AlGaBP3 (P3m1) by PET-MAD-S 1.6 (machine-learned potential) => elastic tensor component C44 60.46 GPa, Poisson's ratio from the Hill-averaged bulk and shear moduli 0.226, empirically predicted hardness H_V 9.884 GPa, polycrystalline longitudinal elastic wave velocity v_l 7.621 km s⁻¹, transverse sound velocity v_t of the polycrystalline aggregate 4.532 km s⁻¹, Debye temperature (elastic) 576.5 K
Sc2AlHg (Fm-3m) by LDA => elastic tensor component C44 70.98 GPa, Poisson's ratio from the Hill-averaged bulk and shear moduli 0.349
Mo4W2TaTi (R-3m) by PET-MAD-S 1.6 (machine-learned potential) => elastic tensor component C44 93.80 GPa, Poisson's ratio from the Hill-averaged bulk and shear moduli 0.301, polycrystalline longitudinal elastic wave velocity v_l 4.936 km s⁻¹, transverse sound velocity v_t of the polycrystalline aggregate 2.633 km s⁻¹, Debye temperature (elastic) 347.0 K
BiSr2SbO6 (R-3) by MACE-MPA-0 (machine-learned potential) => elastic tensor component C44 36.21 GPa, Poisson's ratio from the Hill-averaged bulk and shear moduli 0.337, polycrystalline longitudinal elastic wave velocity v_l 5.166 km s⁻¹, transverse sound velocity v_t of the polycrystalline aggregate 2.562 km s⁻¹, Debye temperature (elastic) 344.8 K
Al4NAs2P (I-4) by PET-OMAD-S (machine-learned potential) => elastic tensor component C44 59.58 GPa, Poisson's ratio from the Hill-averaged bulk and shear moduli 0.295, empirically predicted hardness H_V 6.713 GPa, polycrystalline longitudinal elastic wave velocity v_l 6.676 km s⁻¹, transverse sound velocity v_t of the polycrystalline aggregate 3.599 km s⁻¹, Debye temperature (elastic) 453.8 K
SnInLaCa (F-43m) by PBEsol => elastic tensor component C44 38.26 GPa, orientationally averaged unscreened plasma frequency 4.627 eV, orientationally averaged ρλ figure of merit 14.45 10⁻¹⁶ Ω m², Poisson's ratio from the Hill-averaged bulk and shear moduli 0.321
MgYSc2O (P4/mmm) by MACE-MPA-0 (machine-learned potential) => elastic tensor component C44 59.84 GPa, Poisson's ratio from the Hill-averaged bulk and shear moduli 0.270, polycrystalline longitudinal elastic wave velocity v_l 6.328 km s⁻¹, transverse sound velocity v_t of the polycrystalline aggregate 3.551 km s⁻¹, Debye temperature (elastic) 434.1 K
InSbS2 (P4/mmm) by MACE-MPA-0 (machine-learned potential) => elastic tensor component C44 4.10 GPa, Poisson's ratio from the Hill-averaged bulk and shear moduli 0.402, polycrystalline longitudinal elastic wave velocity v_l 3.706 km s⁻¹, transverse sound velocity v_t of the polycrystalline aggregate 1.503 km s⁻¹, Debye temperature (elastic) 176.5 K